{"formula": "FeMn3Hf2", "sg": "R-3m", "case": "[0001] axis strained uniaxially by -1%", "xc": "PBEsol+DMFT", "largest lasting moment of a d shell in the paramagnet [μB]": 0.811, "largest instantaneous moment of a d shell [μB]": 2.171, "mass enhancement of the quasiparticles": 1.840}
{"formula": "AlRuY", "sg": "P-6m2", "xc": "PBEsol+DMFT", "largest lasting moment of a d shell in the paramagnet [μB]": 0.060, "largest instantaneous moment of a d shell [μB]": 1.465, "mass enhancement of the quasiparticles": 1.070}
{"formula": "VZr2C3", "sg": "P4/mmm", "case": "lattice parameters set to Ta2VC3 values", "xc": "PBEsol+DMFT", "largest lasting moment of a d shell in the paramagnet [μB]": 0.147, "largest instantaneous moment of a d shell [μB]": 1.732, "mass enhancement of the quasiparticles": 1.123}
{"formula": "AlWMoTi", "sg": "P4mm", "xc": "PBEsol+DMFT", "largest lasting moment of a d shell in the paramagnet [μB]": 0.109, "largest instantaneous moment of a d shell [μB]": 1.749, "mass enhancement of the quasiparticles": 1.109}